K2TaNbO6 (P4/mmm) was studied in rev-vdW-DF2 (remark: doubtful), where its hole effective mass m$_{h}$* harmonically averaged over directions equals 1.552 mₑ. LiSb$_{2}$NbO$_{6}$ (No. 99) was studied in DFT-PBE, where its hole effective mass m$_{h}$* harmonically averaged over directions equals 1.024 mₑ. Ta$_{3}$Ca$_{2}$NaO$_{10}$ (No. 123) was studied in PW91 (remark: doubtful), where its hole effective mass m$_{h}$* harmonically averaged over directions equals 2.232 mₑ. ordered In$_{1.5}$Ga$_{0.5}$O$_{3}$ (No. 146) was studied in DFT (LDA) (remark: doubtful), where its hole effective mass m$_{h}$* harmonically averaged over directions equals 1.682 mₑ. Ga2AlBAs4 (Cm) was studied in LAK, where its hole effective mass m$_{h}$* harmonically averaged over directions equals 0.198 mₑ. Rb2SiF6 (Fm-3m) was studied in MS2 (remark: doubtful), where its hole effective mass m$_{h}$* harmonically averaged over directions equals 9.299 mₑ. ordered AgGa$_{0.5}$Al$_{0.5}$O$_{2}$ (No. 12) (at 20 GPa) was studied in PBE+D3(BJ), where its hole effective mass m$_{h}$* harmonically averaged over directions equals 1.134 mₑ. Within DFT (LDA), ZnPbSeTe (No. 156) (on the lattice of PbCdSeTe) is found to have a hole effective mass m$_{h}$* harmonically averaged over directions of 0.524 mₑ. tausonite (strontium titanate) (at 6 GPa) was studied in revPBE (remark: doubtful), where its hole effective mass m$_{h}$* harmonically averaged over directions equals 1.184 mₑ. ordered W$_{0.5}$Mo$_{0.5}$S$_{0.75}$Se$_{1.25}$ (No. 156) (-1% biaxial strain in the (0001) plane) was studied in GFN1-xTB (tight binding), where its hole effective mass m$_{h}$* harmonically averaged over directions equals 1.183 mₑ, its strain energy equals 2.210 meV per atom and its half-trace of the in-plane stress tensor (compression negative) equals -1.950 GPa. wolframite-type MgWO4 (P2/c) (-1% biaxial strain in the (010) plane) was studied in DFT (r2SCAN) (remark: doubtful), where its hole effective mass m$_{h}$* harmonically averaged over directions equals 3.575 mₑ. ScLaB$_{2}$O$_{6}$ (No. 148) was studied in DFT (r2SCAN), where its hole effective mass m$_{h}$* harmonically averaged over directions equals 1.883 mₑ. GaBN$_{2}$ (No. 189) (at 0.5 GPa) was studied in r2SCAN+rVV10, where its hole effective mass m$_{h}$* harmonically averaged over directions equals 1.178 mₑ. ZnSiO$_{3}$ (zinc metasilicate) (No. 8) was studied in DFT (r2SCAN) (remark: doubtful), where its hole effective mass m$_{h}$* harmonically averaged over directions equals 1.434 mₑ. ordered In$_{0.5}$Sc$_{0.5}$N (No. 115) was studied in DFT-PBE, where its hole effective mass m$_{h}$* harmonically averaged over directions equals 1.157 mₑ, its isotropic shear modulus μ (Hill approximation) equals 42.97 GPa, its modulus of elasticity (Hill average) equals 115.8 GPa, its C11 equals 210.2 GPa and its C12 equals 65.25 GPa. Within GFN1-xTB (tight binding), MoSSe (No. 156) (+1.5% biaxial strain in the (0001) plane, other dimensions held) (remark: doubtful: it relaxed to a cell whose proportions differ from the given one's by over 8%) is found to have a hole effective mass m$_{h}$* harmonically averaged over directions of 1.457 mₑ, a strain energy of 4.511 meV per atom and a half-trace of the in-plane stress tensor (compression negative) of 2.470 GPa. GaAlInYO$_{6}$ (No. 146) was studied in r2SCAN+D3(BJ)-ATM, where its hole effective mass m$_{h}$* harmonically averaged over directions equals 2.273 mₑ. ordered AlTe$_{0.25}$Se$_{0.375}$S$_{0.375}$ (No. 156) was studied in PBE+D3(BJ), where its hole effective mass m$_{h}$* harmonically averaged over directions equals 0.311 mₑ. Within DFT-PBEsol, MgZnHf2O6 (R3) (-1.6% biaxial strain in the (0001) plane) (remark: doubtful) is found to have a hole effective mass m$_{h}$* harmonically averaged over directions of 2.210 mₑ. GeSi7 (Amm2) was studied in GFN1-xTB (tight binding) (remark: doubtful: the gap is so narrow that the bands may be inverted), where its hole effective mass m$_{h}$* harmonically averaged over directions equals 0.286 mₑ. Within DFT-PBE, SnHf$_{2}$Sr$_{3}$O$_{9}$ (No. 123) (at 5 GPa) is found to have a hole effective mass m$_{h}$* harmonically averaged over directions of 1.312 mₑ. ordered MoSe$_{0.75}$S$_{1.25}$ (No. 8) (-2.4% biaxial strain in the (100) plane) was studied in DFT (LDA), where its hole effective mass m$_{h}$* harmonically averaged over directions equals 1.005 mₑ. cubic KCdF3 (Pm-3m) was studied in DFT-PBEsol (remark: doubtful), where its hole effective mass m$_{h}$* harmonically averaged over directions equals 0.966 mₑ. Within optB88-vdW, SnSrLi$_{2}$S$_{4}$ (No. 121) is found to have a hole effective mass m$_{h}$* harmonically averaged over directions of 0.858 mₑ. Within DFT (LDA), Ti$_{2}$SnPb$_{3}$O$_{9}$ (No. 8) is found to have a hole effective mass m$_{h}$* harmonically averaged over directions of 0.583 mₑ. Within DFT-PBE, Zn$_{3}$SeTe$_{2}$ (No. 156) is found to have a hole effective mass m$_{h}$* harmonically averaged over directions of 0.177 mₑ, an isotropic shear modulus μ (Hill approximation) of 23.64 GPa, a modulus of elasticity (Hill average) of 60.75 GPa, a C11 of 83.22 GPa and a C12 of 30.85 GPa. ordered SrHf$_{0.5}$Ti$_{0.5}$O$_{3}$ (No. 38) (-1.5% biaxial strain in the (001) plane) was studied in DFT (LDA), where its hole effective mass m$_{h}$* harmonically averaged over directions equals 1.473 mₑ. Within r2SCAN+rVV10, CdSn5S6 (Pm) is found to have a hole effective mass m$_{h}$* harmonically averaged over directions of 0.330 mₑ. ordered Ga$_{0.6}$Al$_{0.4}$N (No. 160) (+0.75% biaxial strain in the (0001) plane) was studied in r2SCAN+rVV10, where its hole effective mass m$_{h}$* harmonically averaged over directions equals 0.568 mₑ. GeTiO$_{4}$ (No. 113) (on the lattice of GeSiO4) was studied in RPBE, where its hole effective mass m$_{h}$* harmonically averaged over directions equals 1.526 mₑ. Within DFT (r2SCAN), Ga$_{2}$S$_{2}$Te (No. 109) (remark: doubtful) is found to have a hole effective mass m$_{h}$* harmonically averaged over directions of 1.703 mₑ. Within DFT (LDA), Sb$_{2}$Se$_{3}$ (antimony selenide) (No. 62) is found to have a hole effective mass m$_{h}$* harmonically averaged over directions of 0.389 mₑ.